First-principles data

iridium monosilicide (IrSi) in Pnma, interstitial Os (Osᵢ) by optB86b-vdW on r2SCAN geometries (remark: not checked against measurements) → E_sol(Os) vs. bulk Os 2.63 eV
interstitial N in the subsurface region of the Si/Ti-terminated C54 TiSi₂(131) surface, axes a < b < c, the most weakly bound atom of an adsorbed layer of 5.4 N atoms/nm² (4 per cell), with the others left on the surface, most stable site up to 2.15 Å deep by rev-vdW-DF2 (remark: metastable, as a structure with a displaced host atom lies lower) → N vibrational frequency (lowest of three modes, frozen lattice) 322 cm⁻¹, wavenumber ν̃ of the second highest of three localised nitrogen vibrations in a static lattice 495 cm⁻¹, wavenumber ν̃ of the highest of three localised nitrogen vibrations in a static lattice 667 cm⁻¹
reaction of adsorbed Hf(CH₃) with adsorbed H to give adsorbed Hf and adsorbed CH₄ on the Hf/N-terminated (100) surface of HfN by RPBE//rev-vdW-DF2 (remark: the saddle is only one stage's, and another may be higher; a lower minimum lies just before the saddle; DFT didn't follow the whole path) → Ea relative to separately adsorbed reactants 1.04 eV
polar orthorhombic (Pca21) ZrO₂ with La on 6.25% of the cation sites and F on 3.12% of the anion sites, σ = 0, Zr₃₀La₂O₆₂F₂ SQS (one configuration), homogeneous P reversal through Pbcm, O anions traversing the metal planes by DFT (r2SCAN) (remark: the same calculation in r2SCAN+rVV10 missed its lab check; real films switch at far lower fields) → intrinsic Ec from the steepest slope of the path (forward) 14.7 MV/cm, intrinsic coercive field from max. dE/dP along the path, backward switching 14.1 MV/cm
bare Ru(0001), ordered monolayer of the thiol C6HF5S (R-SH → RS* + ½ H2, R = pentafluorophenyl), 3.17 molecules per nm², 2 per cell by r2SCAN+rVV10 on rev-vdW-DF2 geometries (remark: this kind of calculation missed its lab check; such changes were mostly too negative; a ring has leant over, and binds through its carbons) → ΔΦ 0.16 eV
bond cleavage in SiH₃SiHSiH₃* to yield SiH₃SiH* and SiH₃* on the Si-terminated HfSi(210) slab (bulk cell with b < c < a) by optB88-vdW//rev-vdW-DF2 (remark: the same calculation in rev-vdW-DF2 missed its lab check) → reaction barrier measured from the adsorbed reactant 0.52 eV
amorphous SiO₂ with a surface OH density of 4.1 nm⁻², reaction O-H* + O-Pd(acac)* → (O)2Pd* + Hacac (later ligand exchange; following O-H* + Pd(acac)2 → O-Pd(acac)* + Hacac; the grafted Pd is bonded to one O and one OH of the surface), periodic cell with a 1.45 nm² cross section by HSE06-D3(BJ)//r2SCAN+rVV10 (remark: may be largely strain; one patch of a glass that a learned potential made) → theoretical thin-slab Eg including surface states after reaction and desorption of any gaseous byproduct 2.80 eV, E_HOMO (slab, vs. vacuum, after reaction, any gas product removed) -8.00 eV, position of the reacted slab's lowest empty electronic state relative to E_vac after release of any product gas -5.20 eV
H₂ on clean In₀.₅Ga₀.₅As(110), intact molecule, surface coverage 0.69 nm^-2 by r2SCAN+rVV10 (remark: the alloy is an ordered stand-in) → nearest nonbonded approach of adsorbate H to surface In 2.86 Å, maximum adsorption-induced H–H bond length change 0.007 Å
polar orthorhombic (Pca21) HfO2 with S on 3.12% of the anion sites, stress-free, Hf32O62S2 cell, lowest unconstrained path found for polarization reversal in 32 formula units by DFT (r2SCAN) (remark: not checked against measurements; the saddle is unconfirmed) → transition-state energy for polarization switching, relative to the initial polar state 39.8 meV per formula unit
tungsten disilicide (WSi₂) in I4/mmm, vacancy-assisted Hf migration, substitutional on the W site, paired with V_W by PBEsol on r2SCAN geometries (remark: the same calculation in r2SCAN missed its lab check; may not be converged with the cell's size; an upper bound) → diffusion activation energy at constant vacancy concentration 6.72 eV
Cl on O's site in amorphous Ga-Zn oxide (Ga:Zn = 2:1), at an O site originally bonded to Ga at 1.86 Å, Ga at 1.92 Å, Ga at 2.02 Å by DFT (r2SCAN) (remark: a learned potential made the glass; not checked against measurements; one site in one model) → Fermi level, counted upwards from the conduction band minimum, at which the ion takes two electrons and parts into a neutral O vacancy and a distant ion (charge +1) 0.89 eV
aluminum nitride (AlN), Y replacing Al (Y_{Al}), total spin moment of 1 μB in the +1 charge state and 0 μB in the 0 charge state by DD-r2SCAN (remark: such barriers missed their lab check, and real ones can be far lower) → height of the crossing point above the initial-state minimum in the configuration coordinate diagram, hole capture at q = 0 0.01 eV, Marcus barrier for valence-band hole capture by the 0 charge state 0.01 eV